Calculations on aniline adsorbed on bare tetragonal W2N(001), of the β-Mo2N type (coverage 0.68 per nm², intact) with r2SCAN+rVV10 (remark: the surface is metastable, as it has a lower form) yield a shortest C-W bond length between adsorbate and surface of 2.22 Å, a largest adsorption-induced change in C-C bond length of 0.129 Å and a largest change in carbon-nitrogen bond length on adsorption of -0.020 Å.